Simulation summary

gaseous CoFCl(tmeda), name: chlorofluoro(tetramethylethylenediamine)cobalt
functional: ωB97X-D3(BJ)
∠(Cl–Co–N)_max: 109 degrees
narrowest F–Co–N angle: 102 degrees
∠(F–Co–N)_max: 104 degrees
angle subtended at Co by two N atoms: 87 degrees